## indium monophosphide, Ga on the P site, charge +3, spin 1/2, about Cs symmetry, nucleus: In with 3 P at 2.51 to 2.56 Å and 1 Ga at 2.78 Å, 2.78 Å from the atom with the most spin, mean of 2 alike
PBEsol on HSE06 geometries results
remark: this charge is never the stable one; the isotropic part lacks core polarization
Fermi contact hyperfine parameter a of ¹¹⁵In: 306 MHz
anisotropic ¹¹⁵In hyperfine interaction constant b (A∥ = a + 2b): 57.0 MHz